Computed values

[HSE06 ΔSCF on r2SCAN geometries] amorphous In-Ga-Zn oxide (In:Ga:Zn = 1:3:6), Zn atom (with a share of the trapped electrons; neighbours O at 1.97, 2.00 and 2.01 Å; nearest metal Zn at 2.60 Å; 3.12 Å from the defect) at an O vacancy holding one H (charge -1; as H on metal; the missing O was bonded to 1 Ga and 3 Zn; nearest metals Ga at 1.7 Å, Zn at 2.0 Å, Zn at 2.7 Å, Zn at 3.1 Å and Zn at 3.2 Å) (remark: not checked against measurements; a learned potential made the glass; it may ionize in a larger cell; metals trap two of the electrons, and in HSE06 such forms are almost never as stable as charge +1; without the cell's charged background, about 0.2 eV higher per unit of positive charge): Zn 2p binding energy relative to the average for zinc in the defect-free film = -0.89 eV
[dielectric-dependent range-separated hybrid r2SCAN] V-for-S substitution in freestanding monolayer 2H-WS₂: most stable charge state for EF at midgap = 0.00 e, largest stable q (signed) = 1 e, q_min (stable charge states) = -1 e
[BEEF-vdW on rescaled rev-vdW-DF2 geometries] subsurface interstitial S under the Al-terminated RuAl(100) surface, 1.4 S atoms/nm², most stable site 2.15 to 4.3 Å deep (remark: the same calculation in rev-vdW-DF2 missed its lab check on pure metals): S absorption energy relative to H₂S(g) − H₂(g) (negative if exothermic) = 2.87 eV, energy relative to the S adatom = 4.63 eV
[ωB97M-V/SMD//B3LYP-D4 with 12 explicit outer waters and a learned potential's vibrations] aqueous conversion of [Al(C3H6NO3)(H2O)4]²⁺ (octahedral, singlet, ligand bound by 1 amine N and 1 carboxyl O, protonated at alcohol O) to [Al(C3H7NO3)(OH)(H2O)4]²⁺ (octahedral, singlet, ligand bound by 1 carboxyl O, protonated at alcohol O and amine N), balanced by liquid water; ligand, in any protonation state: L-serinate (remark: not checked against measurements; unsure by about 10 kJ/mol): standard Gibbs energy change at 25 °C = 5.0 kJ mol⁻¹